Crystal, System, Theory, Result
otherwise H-covered Si(110), "band of the antisymmetric deformation of CH3 bonded to Ge (2 modes per cell) at the reacting site before the step CH3* + H* → CH4(g) (at two bonded surface atoms (Ge-CH3 and Ge-H)), 1.3 nm² cell", DFT-PBEsol, intensity-weighted band centre (harmonic) 1371 cm-1
alpha-germanium, "N–B defect pair (N_{Ge}–B_{Ge}), at the measured lattice, charge 0, C3v symmetry, local vibrational mode: the 3rd highest of 3", DFT-PBEsol, "harmonic vibrational frequency (64-site supercell, single k-point) 318 cm-1"